DFT results

Compound  Symmetry  Case  Functional  Remark  Result
the reaction Rh(C2H4)2(Cp)* → Rh(cyclo[CCHCHCHCH])(C2H4)2* + H* on Rh(111) precovered with 5.7 NH per nm²  -  1.57 nm² cell  rev-vdW-DF2  this method missed its lab check on clean surfaces' barriers; it binds differently on the clean surface  energy of the transition state less that on the clean surface, both relative to the gas 0.79 eV
gas-phase ion-pair formation e⁻ + LaCl2(NMe2) → LaCl(NMe2)⁺ + Cl⁻ + e⁻  -  -  CCSD(T)//ωB97X-D3(BJ)  not checked against measurements  thermochemical threshold energy at 0 K 6.93 eV
gaseous Si(SiH3)F  -  name: fluoro(silyl)silicon  ωB97X-D3(BJ)  -  Si-Si distance 2.415 Å; Si-F distance (center to ligand) 1.625 Å; F-Si-Si angle (at the central atom) 95 degrees
Mo(110)-(2×1) with 0.5 ML of O in threefold hollow sites  -  surface Mo atom (bonded to O and 10 Mo, and to S of the adsorbate; 1.1 Å below the adsorbate-free surface's top heavy atom) beside reacted H2S (split into SH (on Mo) and H (on Mo)), adsorbed at a surface density of 0.89 × 10¹⁴ per cm²  RPBE ΔSCF on r²SCAN+rVV10 geometries  other products may be lower  core-level Mo 3d5/2 binding energy (from the Fermi level, calibrated to one measured line) 228.09 eV; core-level Mo 3d5/2 binding-energy shift (relative to the substrate's own line) 0.19 eV
NH₂* → NH* + H* step on an Ru(0001) surface pre-dosed with 5.9 NH per nm²  -  1.02 nm² surface supercell  optB88-vdW//rev-vdW-DF2  the same calculation in rev-vdW-DF2 missed its lab check on clean surfaces' barriers; counts from the reactant's rearranged layer  reverse activation barrier from the separately adsorbed products 1.29 eV; energy of the transition state less that on the clean surface, both relative to the gas 0.44 eV
host In-O bond close to the interface of an amorphous Al₂O₃ film on amorphous In₃GaZn₂O₈  -  3.3 Å into the amorphous In3GaZn2O8 from interface 2, total charge 0, reaction: In-O + H2 → In-H + H-O  r²SCAN+rVV10  one path at one site in one model; the bonds that change differ from those named; an end point may not be fully relaxed; the path dips below its end; not checked against measurements  reaction energy (final less initial state) 0.07 eV
α-quartz O₂Si  P3₂21  Si-site Cu, charge -2, spin 1/2, about C2 symmetry, nucleus: Cu with 4 O at 1.87 to 1.93 Å, part of the defect and with the most spin  PBEsol on HSE06 geometries  not checked against measurements  quadrupole coupling eQVzz/h of ⁶³Cu 98.8 MHz
reaction Al(CH3CH(CH2)CH3)(N(CH3)2)* → Al(CH3CH(CH2)CH3)* + N(CH3)2* on Al-terminated Al3Ti(110)  -  -  harmonic transition-state theory on r²SCAN+rVV10//rev-vdW-DF2  the same calculation in rev-vdW-DF2 missed its lab check on barriers  log10 of the forward rate constant in s⁻¹ (200 °C) 3.8; log10 of the forward rate constant in s⁻¹ (300 °C) 5.5; log10 of the forward rate constant in s⁻¹ (400 °C) 6.6; log10 of the backward rate constant in s⁻¹ (300 °C, per site at unit coverages) 7.5
gaseous Ru(CO)4  -  10 Pa partial pressure, N₂ buffer gas at 100 Pa  unimolecular rate theory on r²SCAN-D4//PBE0-D3(BJ)  the same calculation in ωB97M-V missed its lab check on main-group rates; faster routes may be missing  log10 of an upper bound on the total one-step unimolecular decomposition rate in s⁻¹ (100 °C) -3.7; log10 of an upper bound on the total one-step unimolecular decomposition rate in s⁻¹ (200 °C) 1.1; log10 of an upper bound on the total one-step unimolecular decomposition rate in s⁻¹ (300 °C) 4.1; log10 of an upper bound on the total one-step unimolecular decomposition rate in s⁻¹ (400 °C) 5.4; temperature at which an upper bound on the total one-step unimolecular decomposition rate reaches 0.01 s⁻¹ 130 °C
low-density amorphous InGaZnO₄ (5.24 g/cm³)  -  O atom (bonded to 1 In and 2 Ga; 2.62 Å from the defect) at interstitial H (charge -1; as H on metal; nearest metals In at 1.9 Å, In at 2.1 Å, Ga at 3.1 Å, Zn at 3.3 Å and Zn at 3.5 Å)  HSE06 on r²SCAN geometries  such values missed their lab check; a learned potential made the glass; usually not the lowest form at this charge  quadrupole coupling C_Q of ¹⁷O 6.29 MHz
an O vacancy holding one H in amorphous In-Ga oxide (In:Ga = 1:1)  -  -  HSE06  a learned potential made the glass; not checked against measurements  standard deviation over sites of the reaction energy per H of filling the vacancy from H2 gas (charge 0 when empty and +1 when filled, Fermi level at the conduction band minimum) 0.42 eV; standard deviation over sites of the reaction energy per H of filling the vacancy from H2 gas (charge +2 when empty and +1 when filled, Fermi level at the conduction band minimum) 0.49 eV
hexagonal CSi  P6₃mc  SSSF (3,1) on (0001), 4H stacking, Zhdanov sequence taken in the direction of the Si face, stretched by 3% along the plane normal, with the work term for that stress held constant  PBEsol on r²SCAN geometries  not checked against measurements  fault energy 15.1 mJ/m²
amorphous Ta2O5 with 4.7 OH per nm²  -  reaction [C4H9S]* + HfCl4 → Cl* + [C4H9S]HfCl3 at a full inhibitor layer of butanethiol (bound by BuSH + OH* → C4H9S* + H2O; 3.1 per nm²), 1.27 nm² cell  ωB97M-V//r²SCAN+rVV10  not checked against measurements; a lower path may exist; from a constrained structure, not a true saddle; one patch of a glass that a learned potential made; the products lie above the transition state; the slab has a lower form; the top may be a constrained point on the way into the layer  transition-state energy (relative to the separated reactants) -0.44 eV
the first transition state in the aqueous cleavage of the Si-N bond of Si(NH2)2(OH)-NH2 (a cluster model of silicon nitride) by HF with H3O⁺  -  3 further explicit waters, etchant at 1 mol/L, its parts already together, associative path; at this point: Si-F forms  B3LYP-D4/C-PCM  -  Si-N distance (bond to the leaving group) 1.816 Å; magnitude of the imaginary frequency 92 cm-1; Si-F distance (forming bond) 2.831 Å; angle between the forming bond and the bond to the leaving group 64 degrees
gas-phase reaction InH2(OH) → InH2 + OH  -  -  a collision-limit estimate on PBE0-D3(BJ)  not checked against measurements  log10 of an upper bound on the high-pressure rate constant in s⁻¹ (200 °C) -23.8; log10 of an upper bound on the high-pressure rate constant in s⁻¹ (300 °C) -16.6; log10 of an upper bound on the high-pressure rate constant in s⁻¹ (400 °C) -11.6
amorphous oxide with a metal composition of In:Ga:Zn = 10:1:1  -  In atom (bonded to 6 O at 2.12 to 2.31 Å), pristine structure from quench run 2  r²SCAN with semicore states  such values missed their lab check, which had only other elements; a learned potential made the glass  quadrupole coupling C_Q of ¹¹⁵In 176 MHz